rhombohedral LuRbTe2 (R-3m, #166) | HSE06 hybrid DFT | calculated band-gap energy 2.09 eV